Task: estimate the r²SCAN shifted to the HSE06 gap+SOC result for Bi1 Fr1 Pb1 (space group Imm2).
Answer: static index of refraction (electronic only) 3.75, optical dielectric constant 14.0, 589 nm refractive index 3.38, optical birefringence (λ → ∞) 0.228, optical anisotropy Δn (589 nm) 0.136 and direct absorption onset at α = 1 μm⁻¹ 0.95 eV

Task: estimate the r²SCAN shifted to the HSE06 gap result for EuTaO4 (space group C2/c).
Answer: static index of refraction (electronic only) 2.02, optical dielectric constant 4.08, 589 nm refractive index 2.06, optical birefringence (λ → ∞) 0.064, optical anisotropy Δn (589 nm) 0.065 and Abbe coefficient 27

Task: estimate the r²SCAN+rVV10 shifted to the HSE06 gap result for Al1 Ba1 Bi1 Se4 (space group P21/m).
Answer: static index of refraction (electronic only) 2.80, optical dielectric constant 7.84, 589 nm refractive index 3.20, optical birefringence (λ → ∞) 0.151, optical anisotropy Δn (589 nm) 0.062 and direct absorption onset at α = 1 μm⁻¹ 2.41 eV

Task: estimate the r²SCAN+rVV10 shifted to the HSE06 gap result for Bi1 Br8 K1 Sn2 (space group P2/m).
Answer: static index of refraction (electronic only) 2.24, optical dielectric constant 5.00, 589 nm refractive index 2.45, optical birefringence (λ → ∞) 0.113, optical anisotropy Δn (589 nm) 0.254 and direct absorption onset at α = 1 μm⁻¹ 2.57 eV